[r²SCAN] Ba₂CuAg in R3m: resistivity times mean free path, ρλ (in the basal plane) = 38.33 10⁻¹⁶ Ω m², resistivity times mean free path, ρλ (along c) = 33.87 10⁻¹⁶ Ω m²
[BEEF-vdW] ScPd₂Au in P4/mmm: resistivity times mean free path, ρλ (in the basal plane) = 40.77 10⁻¹⁶ Ω m², resistivity times mean free path, ρλ (along c) = 32.98 10⁻¹⁶ Ω m²
[r²SCAN] Na in Im-3m, -0.75% biaxial strain in the (111) plane: resistivity times mean free path, ρλ (in the basal plane) = 14.21 10⁻¹⁶ Ω m², resistivity times mean free path, ρλ (along c) = 14.20 10⁻¹⁶ Ω m², mean in-plane stress, positive in tension = -0.100 GPa
[PBEsol] ScPd₂In₂ in P-3m1: resistivity times mean free path, ρλ (in the basal plane) = 21.92 10⁻¹⁶ Ω m², resistivity times mean free path, ρλ (along c) = 11.08 10⁻¹⁶ Ω m², Poisson's ratio (Hill average) = 0.319, longitudinal speed of sound in a polycrystal = 4.536 km/s, transverse speed of sound in a polycrystal = 2.338 km/s, elastic Debye temperature = 289.6 K
[r²SCAN] HfZn₂Si in P4/mmm: resistivity times mean free path, ρλ (in the basal plane) = 11.45 10⁻¹⁶ Ω m², resistivity times mean free path, ρλ (along c) = 15.84 10⁻¹⁶ Ω m²
[r²SCAN] TiTaAuC in R3m: resistivity times mean free path, ρλ (in the basal plane) = 24.79 10⁻¹⁶ Ω m², resistivity times mean free path, ρλ (along c) = 65.78 10⁻¹⁶ Ω m²
[PBEsol] LaIr₂GeSi in I4mm: resistivity times mean free path, ρλ (in the basal plane) = 25.47 10⁻¹⁶ Ω m², resistivity times mean free path, ρλ (along c) = 11.15 10⁻¹⁶ Ω m², Poisson's ratio (Hill average) = 0.240, longitudinal speed of sound in a polycrystal = 4.953 km/s, transverse speed of sound in a polycrystal = 2.897 km/s, elastic Debye temperature = 366.6 K
[PBEsol] SiB in R3m, on the lattice of AlB: resistivity times mean free path, ρλ (in the basal plane) = 6.507 10⁻¹⁶ Ω m², resistivity times mean free path, ρλ (along c) = 5.502 10⁻¹⁶ Ω m²
[r²SCAN] BaLiCuSi in R3m: resistivity times mean free path, ρλ (in the basal plane) = 21.23 10⁻¹⁶ Ω m², resistivity times mean free path, ρλ (along c) = 43.81 10⁻¹⁶ Ω m²
[PBEsol] TiNi3In2 in P4/mmm: resistivity times mean free path, ρλ (in the basal plane) = 11.19 10⁻¹⁶ Ω m², resistivity times mean free path, ρλ (along c) = 56.40 10⁻¹⁶ Ω m², Poisson's ratio (Hill average) = 0.330, longitudinal speed of sound in a polycrystal = 5.031 km/s, transverse speed of sound in a polycrystal = 2.537 km/s, elastic Debye temperature = 348.5 K
[PBEsol] SrCa₂Au₃ in P4/mmm: resistivity times mean free path, ρλ (in the basal plane) = 10.09 10⁻¹⁶ Ω m², resistivity times mean free path, ρλ (along c) = 12.01 10⁻¹⁶ Ω m², Poisson's ratio (Hill average) = 0.316, longitudinal speed of sound in a polycrystal = 3.088 km/s, transverse speed of sound in a polycrystal = 1.602 km/s, elastic Debye temperature = 185.4 K
[PBEsol] CaScCu₂Si₂ in P-3m1: resistivity times mean free path, ρλ (in the basal plane) = 16.70 10⁻¹⁶ Ω m², resistivity times mean free path, ρλ (along c) = 21.58 10⁻¹⁶ Ω m², Poisson's ratio (Hill average) = 0.226, longitudinal speed of sound in a polycrystal = 6.072 km/s, transverse speed of sound in a polycrystal = 3.612 km/s, elastic Debye temperature = 461.8 K